First-principles data

compound & symmetry & method & result \\
\hline
MgSc$_2$SnO$_6$ & No. 146 & r2SCAN meta-GGA & 3d-projected electron count per Sc site in the occupied bands 1.2; mean energy of the filled scandium 3d states measured from the valence band edge -2.09 eV; 5s-projected electron count per Sn site in the occupied bands 0.6; mean energy of the filled tin 5s states measured from the valence band edge -5.78 eV; 5p-projected electron count per Sn site in the occupied bands 0.9; mean energy of the filled tin 5p states measured from the valence band edge -3.25 eV \\
NaSn(HPO$_4$)F & No. 62 & r²SCAN+rVV10 & 5s-projected electron count per Sn site in the occupied bands 1.6; mean energy of the filled tin 5s states measured from the valence band edge -3.51 eV; 5p-projected electron count per Sn site in the occupied bands 1.1; mean energy of the filled tin 5p states measured from the valence band edge -3.21 eV; 1s-projected electron count per H site in the occupied bands 0.3; mean energy of the filled hydrogen 1s states measured from the valence band edge -8.93 eV \\
YNiSn3 & I4mm & r2SCAN meta-GGA & 5p-projected electron count per Sn site in the occupied bands 2.7; normalized first moment of the occupied Sn 5p projected density of states about E$_F$ -3.59 eV \\
La$_6$Au$_2$O & No. 14 & r2SCAN meta-GGA & 5d-projected electron count per La site in the occupied bands 2.1; normalized first moment of the occupied La 5d projected density of states about E$_F$ -1.51 eV; 4f-projected electron count per La site in the occupied bands 0.1; normalized first moment of the occupied La 4f projected density of states about E$_F$ -1.85 eV; 5d-projected electron count per Au site in the occupied bands 9.4; normalized first moment of the occupied Au 5d projected density of states about E$_F$ -5.13 eV \\
RhCuGa$_4$ & No. 141 & r2SCAN meta-GGA & 4p-projected electron count per Ga site in the occupied bands 2.0; normalized first moment of the occupied Ga 4p projected density of states about E$_F$ -3.70 eV \\
Ba3Ta4MoO15 & P4/mbm & r²SCAN+U & 2p-projected electron count per O site in the occupied bands 5.0; normalized first moment of the occupied O 2p projected density of states about E$_F$ -4.58 eV \\
PaNbMoO$_6$ & No. 163 & r²SCAN+U & 6d-projected electron count per Pa site in the occupied bands 1.5; mean energy of the filled protactinium 6d states measured from the valence band edge -6.18 eV; 5f-projected electron count per Pa site in the occupied bands 1.6; mean energy of the filled protactinium 5f states measured from the valence band edge -4.16 eV; 4d-projected electron count per Nb site in the occupied bands 2.7; mean energy of the filled niobium 4d states measured from the valence band edge -5.27 eV \\
LaCrUO$_6$ & No. 163 & r²SCAN+U & 5d-projected electron count per La site in the occupied bands 1.0; mean energy of the filled lanthanum 5d states measured from the valence band edge -3.46 eV; 4f-projected electron count per La site in the occupied bands 0.2; mean energy of the filled lanthanum 4f states measured from the valence band edge -2.47 eV; 3d-projected electron count per Cr site in the occupied bands 4.1; mean energy of the filled chromium 3d states measured from the valence band edge -2.11 eV \\